rev-vdW-DF2 gives SiCl4 adsorbed on Si-terminated CoSi2(111) precovered with 2.7 Me-amd per nm² (1.49 nm² cell, Me-amd: N,N'-dimethylacetamidinate) (remark: the layer has a lower arrangement that the search missed) a maximum Cl-Si bond length within the adsorbate of 2.06 angstrom.